Simulation summary

Formula & Space group & System & Functional & Remark & Result \\
\hline
SnCrAuSe3 & Cmcm, orthorhombic & at 300 K & r2SCAN & - & percentage ratio of third-order to harmonic forces under classical thermal sampling 23; four-phonon share of heat-carrying phonon scattering in per cent 14; percentage of lattice thermal conductivity from wave-like tunnelling 4 \\
Zr2LaF11 & Ibam, orthorhombic & hole-type charge carriers & HSE06 with spin–orbit coupling & The holes are so heavy that they may hop rather than move in bands, which the calculation assumes & S at carrier concentration 1e+18 cm⁻³ and T = 900 K 859 μV K⁻¹; S at carrier concentration 1e+19 cm⁻³ and T = 900 K 660 μV K⁻¹; S at carrier concentration 1e+20 cm⁻³ and T = 900 K 462 μV K⁻¹; S at carrier concentration 1e+21 cm⁻³ and T = 900 K 266 μV K⁻¹ \\
GdSI & Pmmn, orthorhombic & at 300 K & r²SCAN+rVV10 & - & percentage ratio of third-order to harmonic forces under classical thermal sampling 19; four-phonon share of heat-carrying phonon scattering in per cent 28; percentage of lattice thermal conductivity from wave-like tunnelling 3 \\
BaGe7P12 & R-3 & - & r2SCAN & - & one-dimensional rms displacement of Ba atoms at 298 K 0.147 Å; one-dimensional rms displacement of Ge atoms at 298 K 0.086 Å; one-dimensional rms displacement of P atoms at 298 K 0.089 Å \\
CaBr2·6H2O & P321, trigonal & - & r²SCAN+rVV10 & without LO-TO splitting & highest Γ-point phonon frequency 3643 cm-1 \\
AlInN2 & Pmc21, orthorhombic & - & r2SCAN & - & highest longitudinal-optic (LO) polar mode frequency 804 cm-1 \\
La3CuGeSe7 & P63 & - & r²SCAN and r²SCAN+rVV10 & signs depend on the cell's orientation & r51^el 0.99 pm/V; r13^el 0.96 pm/V; r33^el -0.93 pm/V; r41^el 0.00 pm/V \\
Sn3O4 & P21/c & at 600 K & r²SCAN+rVV10 & - & median group speed of heat-carrying modes in the direction of best heat conduction 1.9 km s⁻¹; median lifetime of phonons carrying heat along the best-conducting direction 13 ps \\
Sc5GeS5 & C2/m, monoclinic & - & r2SCAN & - & TCR at 300 K 0.40 % per K; 77 K resistivity 2.3 μΩ cm; 8 nm wire resistivity at 300 K along the best of three axes 44 μΩ cm; current-weighted electron mean free path at 300 K 12 nm; τ_Drude (300 K) 21 fs; electronic thermal conductivity κ_e at 300 K estimated using the Wiedemann-Franz law 28 W/m·K \\
K3LaAs2O8 & P21, monoclinic & - & r2SCAN & - & ion-clamped dielectric constant 2.89; ionic part of the relative permittivity 7.83; refractive index (RI) 1.70; birefringence Δn 0.050; optical reflectivity at photon energies below E_g 0.067; high-frequency polarizability α_∞ 20.5 Å³ per formula unit \\
Ru2Al3 & I4/mmm & - & r2SCAN & - & formation energy from the elements -0.77 eV atom⁻¹ \\
MnSrLi3N3 & R-3, rhombohedral & at 600 K & r2SCAN & - & percentage ratio of third-order to harmonic forces under classical thermal sampling 25; four-phonon share of heat-carrying phonon scattering in per cent 9; percentage of lattice thermal conductivity from wave-like tunnelling 19 \\